Computed values

Q: What does PBEsol give for a 2D form of CuCl₂ (in-plane uniaxial ε = -2.4%, ⊥ shortest lattice translation)?
A: The electron affinity χ is 6.35 eV.

Task: estimate the rev-vdW-DF2 result for P₂OS₂ in C2/m.
Answer: enthalpy of formation -0.51 eV/atom

Task: estimate the r2SCAN+D3(BJ) result for Sc₂GeAt₂ in R3̄m ((0001) plane strained biaxially by -1%).
Answer: ε⊥ (normal to the (0001) plane) 0.579 %

Q: What does PBEsol give for BaSnTi₂O₆ in Cm (remark: doubtful: it relaxed to a cell whose proportions differ from the given one's by over 8%)?
A: The enthalpy of formation is -2.75 eV/atom.